Simulation summary

crystal; symmetry; system; measured; method; remark; result
PuGa; Cmmm; -; -; MACE-MPA-0 (machine-learned potential); -; ΔHf -0.44 eV atom⁻¹
Hf₅Ga₃; #123; -; -; PET-OMat-S (machine-learned potential); doubtful: it relaxed to a cell whose proportions differ from the given one's by over 8%; min. optical phonon freq. at Γ (imag. as negative) 48.65 cm-1
C18H16O2; P21/c; -; -; r²SCAN+D3(BJ); -; "crystallographic density Dx 1.394 g/cm3; average nearest-neighbor distance 1.168 Å; a 11.84 Å; lattice parameter b 7.610 Å; c-axis length 7.296 Å; cell angle beta (conventional cell) 106.6 °"
MnB4; Pnnm; +3% biaxial strain in the (100) plane; -; AM05; -; magnetic moment 0.11 μ_B/atom
BaWSe₃; #221; -; -; AM05; -; electronic DOS in a window of about ±0.2 eV centered on the Fermi energy 0.530 states/eV per atom
C₁₂H₈N₂O₄; #2; pressurized to 4 GPa; -; r²SCAN+D4; doubtful; harmonic mean of the directional hole effective masses 4.367 m0
Zr2Nb3CrN6; P3m1; -; -; LDA; -; calculated band gap Eg 0.00 eV
K₂Au₂HfTe₄; #21; -; -; TASK; -; "onset of the high-absorption region (α ≥ 10/μm) 2.151 eV; R(589 nm) 29.38 %; refractive index n (λ = 589 nm) 3.315; k (589 nm) 0.397; refractive index n (λ = 193 nm) 2.059; k (193 nm) 1.121"
Ta₇In; #65; pressurized to 3 GPa; -; r²SCAN; -; electronic DOS in a window of about ±0.2 eV centered on the Fermi energy 0.743 states/eV per atom
Mg2GeO4; Fd-3m; -; Mg2GeO4 (spinel, Fd-3m): optical gap 5.1 eV (film, spectroscopic ellipsometry); DD-RSH-CAM; -; calculated band gap Eg 7.23 eV
RuZn; #221; -; -; r²SCAN; -; volume 13.6 Å3/atom
Zr₆N; #162; -; -; WC; -; electronic DOS in a window of about ±0.2 eV centered on the Fermi energy 0.929 states/eV per atom
BeCd₃Se₂Te₂; #25; -; -; r²SCAN; -; "harmonic mean of the directional hole effective masses 0.255 m0; median optical transition energy 5.109 eV"
Na2TeF6; P-31m; P-31m order with 33% unlike pairs; -; r²SCAN; -; "onset of the high-absorption region (α ≥ 10/μm) 2.505 eV; R(589 nm) 15.33 %; refractive index n (λ = 589 nm) 2.287; k (589 nm) 0.000; k (193 nm) 0.792"
GaVO₄; #12; -; -; PBEsol; -; calculated band gap Eg 2.20 eV
Cu3Au-type PtCu₃; -; -; -; PBEsol; without LO-TO splitting; highest-frequency Γ mode without LO–TO splitting 241 cm-1